Calculated properties

| formula | space group | method | result |
|---|---|---|---|
| orthorhombic Cr$_3$Rh$_5$ | Amm2 | DFT-r2SCAN | volume 13.5 Å³ per atom |
| cubic V$_3$Co$_3$Ga$_2$ | Pn$\bar{3}$m | DFT-r2SCAN | states at the Fermi level per eV per atom of its element (V 3d) 0.75; states at the Fermi level per eV per atom of its element (Co 3d) 0.50; states at the Fermi level per eV per atom of its element (Ga 4s) 0.016; states at the Fermi level per eV per atom of its element (Ga 4p) 0.095 |
| Na3Y3MoO8 | C2/m | r2SCAN+U | volume 14.1 Å³ per atom |
| CrUSe4 | P2/m | r2SCAN+rVV10 | energy above hull 56 meV/atom; cohesive energy 4.51 eV/atom; density 6.45 g/cm³; formation energy with spin-orbit coupling -1.098 eV/atom |
| tetragonal Ca$_2$Pd$_3$Sb$_4$ | I4/mmm | DFT-r2SCAN | states at the Fermi level per eV per atom of its element (Ca 3d) 0.28; states at the Fermi level per eV per atom of its element (Pd 4d) 0.26; states at the Fermi level per eV per atom of its element (Sb 5s) 0.036; states at the Fermi level per eV per atom of its element (Sb 5p) 0.46 |
| tetragonal Hf$_2$Ag$_3$ | P4/nmm | DFT-r2SCAN | states at the Fermi level 0.25 per eV per atom |
| monoclinic Ti$_7$P$_4$ | C2/m | DFT-r2SCAN | elastic constant (C44) 117 GPa; elastic constant (C55) 93.1 GPa; elastic constant (C66) 111 GPa; elastic constant (C15) -8.5 GPa; elastic constant (C25) 9.4 GPa; elastic constant (C35) 13.9 GPa |
| orthorhombic Ca$_2$Pd$_2$Ge | Fdd2 | DFT-r2SCAN | elastic constant (C44) 20.3 GPa; elastic constant (C55) 34.0 GPa; elastic constant (C66) 34.0 GPa |